Calculated properties

When calcium hydroxychloride in P6_3mc is calculated with r²SCAN, the E_f is -2.35 eV/atom.

We ran r²SCAN on MgTeO4 in P2/c and found that its E_f is -1.77 eV/atom.

We ran r²SCAN on MnCo5Al4 in R-3m and found that its E_f is -0.46 eV/atom.

We ran r2SCAN+rVV10 on BaHo2Te4 in Pnma and found that its E_f is -1.83 eV/atom.

When Mn2Co3Si in P-3m1 is calculated with r²SCAN, the E_f is -0.37 eV/atom.

When AgNi3O2F6 in P2/m is calculated with r2SCAN+U, the E_f is -1.62 eV/atom.

We ran r²SCAN on Mn3Al2B2 in Cmmm and found that its E_f is -0.35 eV/atom.

When V6W5Ir in Immm is calculated with r²SCAN, the E_f is -0.22 eV/atom.

When Ca8As5Br in I-4 is calculated with r2SCAN+rVV10, the E_f is -1.52 eV/atom.

When Lu3Th in P6_3/mmc is calculated with r²SCAN, the E_f is 0.05 eV/atom.

When sulvanite-type Cu3VTe4 in P-43m is calculated with r2SCAN+rVV10, the E_f is -0.28 eV/atom.

We ran PBE0 on Cd3Al2Si3O12 in Ia-3d and found that its E_f is -2.47 eV/atom.

When V2NH in R-3m is calculated with r²SCAN, the E_f is -0.86 eV/atom.

When AgCdInS3 in Cc is calculated with r2SCAN+rVV10, the E_f is -0.62 eV/atom.

We ran r2SCAN+rVV10 on Cu2HgGeTe2Se2 in C2 and found that its E_f is -0.20 eV/atom.

When ZrVF6 in Fm-3m is calculated with r²SCAN, the E_f is -3.69 eV/atom.

When InTe5 in Cm is calculated with r2SCAN+rVV10, the E_f is -0.08 eV/atom.

We ran r2SCAN+rVV10 on Sn3Se4 in R-3m and found that its E_f is -0.42 eV/atom.

When iron oxybromide in Pmmn is calculated with r2SCAN+U+rVV10, the E_f is -1.23 eV/atom.

When Ti4TaC4 in C2/m is calculated with r²SCAN, the E_f is -0.95 eV/atom.

We ran vdW-DF-cx on NdOsCl in P-3m1 and found that its E_f is -1.13 eV/atom.

We ran r²SCAN on AgTe5 in Cmcm and found that its E_f is 0.01 eV/atom.

We ran r²SCAN on Sr3RhSn3 in C2/m and found that its E_f is -0.73 eV/atom.

When Hf2GaN in P6_3/mmc is calculated with r²SCAN, the E_f is -1.22 eV/atom.